DFT results

Q: What does HSE06 ΔSCF on r²SCAN+rVV10 geometries give for a C atom (bonded to 3 H and C; one of 4 alike) of intact adsorbed Si(OEt)4 on clean m-HfO₂(1̄11) (adsorption density 0.76 nm⁻²) (remark: its lab check passed, but had no case like this)?
A: The C 1s BE (vs. E_vac of the adsorbate-free surface, one-point calibration to experiment) is 290.47 eV.